DFT results

H-Si(110) surface with each top Si atom singly terminated, etch step (*Si)(*SiH)2SiI + I2(g) → (*Si)(*SiH)SiI2 + *SiHI (I2 breaking the Si-Si chain bond), 1.25 nm² supercell / rev-vdW-DF2//r2SCAN+rVV10 (remark: not checked against measurements) / adsorption energy before reaction (negative if bound) -0.50 eV / reaction energy (from the separated reactants to the product) 1.34 eV / reaction energy (from the separated reactants to the product, at the best site found) 0.71 eV
otherwise clean GaAs(001)-β2(2×4) surface, reaction AsH2C(CH3)3(g) + Cl* → AsHC(CH3)3* + HCl(g) (exchange with a surface group; the molecule's H atom bonds to the surface group's Cl atom, and the rest of the molecule stays on the surface) at a surface Ga atom at the trench's edge, neighbouring As atom carrying H, lateral cell area 2.55 nm² / HSE06-D3(BJ)//r2SCAN+rVV10 (remark: not checked against measurements) / adsorption energy before reaction (negative if bound) -1.43 eV / reaction energy (from the separated reactants to the separated products) 0.08 eV / reaction energy (from the separated reactants to the adsorbed products, before desorption) -0.51 eV / desorption energy of the gaseous product 0.59 eV